SrPd₂GaSi [#129] / DFT-HSE06 / average DOS within approximately ±0.2 eV of the Fermi level: 0.500 states/eV per atom
Zr₄CN₃(110) surface [#123], 4.6 Å thin film / DFT-r2SCAN / average DOS within approximately ±0.2 eV of the Fermi level: 0.458 states/eV per atom
ScHfNi(001) surface [#62], 7.6 Å thin film / DFT-r2SCAN / average DOS within approximately ±0.2 eV of the Fermi level: 0.914 states/eV per atom
ZrTiZnGa [I-4m2], (100) surface, 4.1 Å film / vdW-DF2 / average DOS within approximately ±0.2 eV of the Fermi level: 1.913 states/eV per atom
NbV₆Mo₂(100) surface [#12], 9.1 Å thin film / DFT-PBEsol / average DOS within approximately ±0.2 eV of the Fermi level: 1.187 states/eV per atom
ZrFe₆Ge₆(101̄1) surface [#191], 7.6 Å thin film / DFT-PBEsol (remark: not the ground state) / average DOS within approximately ±0.2 eV of the Fermi level: 0.917 states/eV per atom / spin polarization near the Fermi level: -21.08 % / largest local spin magnetic moment μ_spin: 1.971 Bohr magnetons
ScPdSi, slab model of the (112̄0) surface, thickness: approx. 11 Å, indexing: ordered cell / DFT-HSE06 / average DOS within approximately ±0.2 eV of the Fermi level: 0.317 states/eV per atom
SrCa₂Au [#99] / vdW-DF3-opt2 / average DOS within approximately ±0.2 eV of the Fermi level: 0.922 states/eV per atom / mean carrier speed at the Fermi energy: 3.403 10⁵ m/s
ZrZn₃ [#194] / DFT-PBEsol / average DOS within approximately ±0.2 eV of the Fermi level: 0.397 states/eV per atom
Ti2Pd2Ag [P4/mbm], (100) surface, 14.8 Å film / HISS / average DOS within approximately ±0.2 eV of the Fermi level: 0.563 states/eV per atom
U₂Co₂Sn(100) surface [#127], 3.6 Å thin film / PBEsol+SOC / average DOS within approximately ±0.2 eV of the Fermi level: 2.307 states/eV per atom / largest local spin magnetic moment μ_spin: 1.901 Bohr magnetons / max. abs. orbital moment on a single atom: 2.220 Bohr magnetons
ScNbSi(100) surface [#129], 7.7 Å thin film / MVS / average DOS within approximately ±0.2 eV of the Fermi level: 1.019 states/eV per atom